Formula, System, Theory, Remark, Initial-state contribution to the Zn 1s binding energy shift from the average over Zn atoms in the defect-free film [eV], Initial-state chemical shift of the Zn 1s XPS binding energy from the same atom's defect-free value [eV]
amorphous InGaZnO4, "Zn atom (bonded to 4 O; to 3 O without the defect; 2.69 Å from the defect) at interstitial H (charge +1; as a hydroxyl; nearest metals Ga at 2.5 Å, Zn at 2.5 Å, Zn at 2.7 Å, Ga at 2.7 Å and Ga at 2.8 Å)", r2SCAN, "not checked against measurements; a learned potential made the glass; includes a lasting rearrangement of the glass; without the cell's charged background, about 0.2 eV higher per unit of positive charge; with the core hole its sign may differ", 0.37, -0.43